Calculated properties

Formula	System	Theory	Remark	Result
pristine Ir(111)	surface Ir atom (bonded to 9 Ir, and to Ir of the adsorbate; level with the adsorbate-free surface's top heavy atom; one of 2 alike) beside intact adsorbed (1,3-cyclohexadiene)(methylcyclopentadienyl)iridium, at a coverage of 0.98/nm²	r2SCAN on r2SCAN+rVV10 geometries	partly dissociated, with a bond stretched by over 18%	Bader charge of Ir (ground state) -0.07 e; Bader charge of Ir (with the core hole, counting its charge) -0.23 e; range of the initial-state Ir 4f7/2 shifts over the like atoms (highest less lowest) 0.14 eV
atomic F adsorbed on α-cristobalite SiO2(101) with 2.4 OSiMe3 and 2.4 OH per nm²	surface coverage 0.61 /nm²	HSE06-D3//r2SCAN+rVV10	not checked against measurements; distant slab atoms move, so it may depend on the cell's size; one of several forms of this termination; at best metastable, as a reacted form is lower in r2SCAN+rVV10	adsorption energy (negative if bound) -0.85 eV; adsorption energy (against half a free F2 molecule) -0.08 eV
slab model of the tetragonal HfO2 (101) surface (P42/nmc, free-standing, 2 cation layers)	indexed in a 3.6 × 3.6 × 5.2 Å basis, double-sided H2O adsorption, 4 per side per 45 Å² cell	one-shot HSE06 on r2SCAN+rVV10 orbitals and geometries	the same calculation in r2SCAN+rVV10 missed its lab check; it may have no barrier to the lower form; only metastable	surface energy (mean of both faces, relative to the crystal and free H2O at 0 K) -0.21 J/m²; energy change from the bare film (per H2O taken up, negative if favorable) -0.943 eV
gas-phase DEA channel BCl3(OH2) + e⁻ → BCl3⁻ + H2O	-	PBE0-D3(BJ)//ωB97X-D3(BJ)	not checked against measurements	thermochemical threshold energy at 0 K -0.36 eV
the aqueous cleavage of the Ta-O bond of TaO(OH)2-OTaO(OH)2 (a cluster model of Ta2O5) by HBr	3 further explicit waters, etchant at 1 mol/L, its parts already together, a path on which the metal first binds the new group	LC-ωPBE-D3(BJ)/SMD//B3LYP-D4	this method missed its lab check; includes the metal's uptake of water; the metal may hold too few waters; forms with a further bridge, which can be much lower, were left out	Gibbs energy of the reactant complex relative to the separated reactants (25 °C) -88.6 kJ/mol; Gibbs energy of the first transition state relative to the separated reactants (Ta-Br forms, 25 °C) -43.8 kJ/mol; Gibbs energy of the intermediate relative to the separated reactants (with the bond whole and a new group other than water on the metal, 25 °C) -77.4 kJ/mol; Gibbs energy of the second transition state relative to the separated reactants (Ta-O breaks, 25 °C) -40.8 kJ/mol; Gibbs energy of the product complex relative to the separated reactants (25 °C) -54.7 kJ/mol
a Si dangling bond (backed by three Si) near the interface of SiO2 on Si0.75Ge0.25(001) strained to Si	0.8 Å into the Si0.75Ge0.25 from interface 2, total charge 0, reaction: Si-H + H′2 → Si-H′ + HH′	hybrid DFT (HSE06)	one path at one site in one model; this method missed its lab check	forward barrier 2.46 eV; reverse barrier 2.46 eV; reaction energy (final less initial state) 0.00 eV
a (001) superlattice of perovskite SrTiO3 and CaTiO3	1 and 1 cation planes in turn, stress-free, space group Pmc21	DD-PBE0 on r2SCAN+rVV10 geometries	not checked against measurements	calculated band gap 3.80 eV
O dangling bond (backed by one Hf) near the interface of amorphous HfO2 on monolayer WSe2	1.2 Å into the amorphous HfO2 from interface 1, total charge 0, reaction: O-H + H′2 → O-H′ + HH′	RPBE + transition-state theory with a kT/h prefactor	one path at one site in one model; more than one step, with one saddle converged; not checked against measurements	log10 of the zero-point-corrected forward rate per second (at 125 °C) 0.3; log10 of the zero-point-corrected forward rate per second (at 400 °C) 5.7; log10 of the zero-point-corrected reverse rate per second (at 125 °C) 0.3; log10 of the zero-point-corrected reverse rate per second (at 400 °C) 5.7
OH/H-terminated Si(100)-(2×1) (one of each per dimer, all OH on the same side of the dimer row)	C atom (in C2H4; bonded to 2 H and C, and to Si of the surface; one of 2 alike) of reacted C2H4 (inserted into a surface Si-Si bond), at a coverage of 0.85/nm²	r2SCAN ΔSCF on r2SCAN+rVV10 geometries	other products may be lower	core-level C 1s binding energy (from the vacuum level of the adsorbate-free surface, calibrated to one measured line) 288.57 eV
polar Pca2₁ Hf0.5Zr0.5O2 containing Gd on 18.8% of cation sites together with compensating O-site vacancies on 4.69% of O sites	stress-free, one Hf13Zr13Gd6O61 SQS, monodomain, 1 = long axis, 3 = polarization direction with fluorite as the nonpolar reference	hybrid DFT (HSE06)	not checked against measurements; the polar phase is strongly distorted; a more distorted form of the stress-free polar phase is lower	piezoelectric constant d33 -0.7 pm/V; piezoelectric constant d31 0.5 pm/V; piezoelectric constant d32 -1.1 pm/V; piezoelectric constant d15 -0.2 pm/V; piezoelectric constant d24 9.2 pm/V; piezoelectric constant d33,f of a clamped film (along c) -0.95 pm/V
bare Cu(111) surface	reaction MoCl5 → MoCl5* (between the inhibitors) at a full inhibitor layer of acetic acid (bound by AcOH → C2H3O2* + ½ H2; 6.7 per nm²), less one molecule per cell,, A = 1.48 nm² per cell	rev-vdW-DF2//r2SCAN+rVV10	not checked against measurements; the inhibitors move aside, over an unknown barrier	reaction energy (from the separated reactants to the adsorbed products) -1.53 eV
clean (001) surface of C54-type TiSi2	reaction HfCl4 → HfCl3* + Cl* at a full inhibitor layer of acetylacetone (enol) (bound by Hacac → C5H7O2* + H*; 2.6 per nm²), less one molecule per cell,, A = 1.57 nm² per cell	optB88-vdW//r2SCAN+rVV10	not checked against measurements; the slab has a lower form	reaction energy (from the separated reactants to the adsorbed products) -2.69 eV